First-principles data

According to MACE-MPA-0+D3(BJ) (machine-learned potential), triclinic Nd2W2O9 (space group P-1) has a shear modulus (Hill average) of 48.18 GPa, a Young's modulus (Hill average) of 126.0 GPa, a Poisson's ratio (Hill average) of 0.307, a longitudinal speed of sound in a polycrystal of 4.756 km/s, a transverse speed of sound in a polycrystal of 2.509 km/s and an elastic Debye temperature of 352.0 K. According to MACE-MPA-0 (machine-learned potential), trigonal Nb4Ru3Mo2 (space group P-3m1) has a shear modulus (Hill average) of 84.66 GPa, a Young's modulus (Hill average) of 228.7 GPa, an elastic constant C11 of 379.5 GPa, an elastic constant C12 of 218.5 GPa, an elastic constant C13 of 201.9 GPa and an elastic constant C33 of 308.8 GPa. According to DFT (r2SCAN), CaRh2O6 (space group P-31m) (remark: doubtful) has a shear modulus (Hill average) of 29.87 GPa, a Young's modulus (Hill average) of 82.19 GPa, an elastic constant C11 of 196.2 GPa, an elastic constant C12 of 152.9 GPa, an elastic constant C13 of 75.22 GPa and an elastic constant C33 of 104.0 GPa. At the MACE-MPA-0 (machine-learned potential) level, orthorhombic V4CN3 (space group Pmm2) shows a shear modulus (Hill average) of 128.2 GPa, a Young's modulus (Hill average) of 339.5 GPa, a Poisson's ratio (Hill average) of 0.325, a longitudinal speed of sound in a polycrystal of 9.083 km/s, a transverse speed of sound in a polycrystal of 4.627 km/s and an elastic Debye temperature of 743.7 K. At the DFT (PBEsol) level, monoclinic PdPtAs4 (space group P21/c) shows a shear modulus (Hill average) of 76.00 GPa, a Young's modulus (Hill average) of 193.5 GPa, a highest zone-centre vibration of the computed cell of 275.2 cm⁻¹, an energy of mixing from PtAs2 and PdAs2 in the Pa-3 structure of 1.008 meV/atom, a Poisson's ratio (Hill average) of 0.273 and a longitudinal speed of sound in a polycrystal of 5.112 km/s. At the hybrid DFT (HSE06) level, triclinic Rb2LuGaBr5Cl (space group P1) (remark: doubtful: the cell is unstable against strain in DFT) shows a shear modulus (Hill average) of 3.86 GPa, a Young's modulus (Hill average) of 10.51 GPa, a Poisson's ratio (Hill average) of 0.360, a longitudinal speed of sound in a polycrystal of 2.137 km/s, a transverse speed of sound in a polycrystal of 0.999 km/s and an elastic Debye temperature of 101.0 K. At the EAM (force field) level, monoclinic Pd5AuAg2 (space group P2/m) shows a shear modulus (Hill average) of 39.66 GPa, a Young's modulus (Hill average) of 109.8 GPa, a Poisson's ratio (Hill average) of 0.384, a longitudinal speed of sound in a polycrystal of 4.086 km/s, a transverse speed of sound in a polycrystal of 1.771 km/s and an elastic Debye temperature of 238.8 K. According to DFT (r2SCAN), orthorhombic Mn3Pb (space group Cmcm) (remark: doubtful) has a shear modulus (Hill average) of 41.33 GPa, a Young's modulus (Hill average) of 100.3 GPa, a Poisson's ratio (Hill average) of 0.213, a longitudinal speed of sound in a polycrystal of 3.641 km/s, a transverse speed of sound in a polycrystal of 2.198 km/s and an elastic Debye temperature of 275.8 K. At the MACE-MPA-0 (machine-learned potential) level, trigonal RbCu3TeSe (space group P3m1) shows a shear modulus (Hill average) of 7.43 GPa, a Young's modulus (Hill average) of 19.54 GPa, an elastic constant C11 of 29.83 GPa, an elastic constant C12 of 11.38 GPa, an elastic constant C13 of 12.40 GPa and an elastic constant C33 of 26.47 GPa. At the PET-OMAD-S (machine-learned potential) level, trigonal Cu2GaAlO4 (space group P-3m1) shows a shear modulus (Hill average) of 64.30 GPa, a Young's modulus (Hill average) of 171.4 GPa, an elastic constant C11 of 257.2 GPa, an elastic constant C12 of 86.92 GPa, an elastic constant C13 of 100.0 GPa and an elastic constant C33 of 526.4 GPa. At the MACE-MPA-0 (machine-learned potential) level, tetragonal MgRu2Al3 (space group P4/mmm) shows a shear modulus (Hill average) of 74.14 GPa, a Young's modulus (Hill average) of 186.9 GPa, an elastic constant C11 of 259.4 GPa, an elastic constant C12 of 87.19 GPa, an elastic constant C13 of 91.58 GPa and an elastic constant C33 of 149.6 GPa. At the PET-OMAD-S (machine-learned potential) level, tetragonal LiCaBN2 (space group I-4m2) shows a shear modulus (Hill average) of 12.81 GPa, a Young's modulus (Hill average) of 35.93 GPa, an elastic constant C11 of 75.48 GPa, an elastic constant C12 of 61.37 GPa, an elastic constant C13 of 44.92 GPa and an elastic constant C33 of 97.52 GPa. According to MACE-MPA-0 (machine-learned potential), monoclinic Ti2Zr2N3 (space group C2/m) has a shear modulus (Hill average) of 99.06 GPa, a Young's modulus (Hill average) of 255.6 GPa, a Poisson's ratio (Hill average) of 0.290, a longitudinal speed of sound in a polycrystal of 7.358 km/s, a transverse speed of sound in a polycrystal of 4.000 km/s and an elastic Debye temperature of 576.1 K. At the DFT (PBEsol) level, orthorhombic B5N3PAs (space group Imm2) shows a shear modulus (Hill average) of 215.3 GPa, a Young's modulus (Hill average) of 501.4 GPa, a Poisson's ratio (Hill average) of 0.164, a Vickers hardness (empirical estimate) of 32.51 GPa and a longitudinal speed of sound in a polycrystal of 11.48 km/s. At the PET-MAD-S 1.6 (machine-learned potential) level, hexagonal NaAgSe (space group P63/mmc) shows a shear modulus (Hill average) of 12.69 GPa, a Young's modulus (Hill average) of 33.89 GPa, an elastic constant C11 of 83.70 GPa, an elastic constant C12 of 57.05 GPa, an elastic constant C13 of 17.32 GPa and an elastic constant C33 of 27.99 GPa. According to MACE-MPA-0 (machine-learned potential), rhombohedral Ga5N2P2As (space group R3m) has a shear modulus (Hill average) of 39.34 GPa, a Young's modulus (Hill average) of 102.8 GPa, an elastic constant C11 of 134.8 GPa, an elastic constant C12 of 58.18 GPa, an elastic constant C13 of 57.75 GPa and an elastic constant C33 of 186.9 GPa.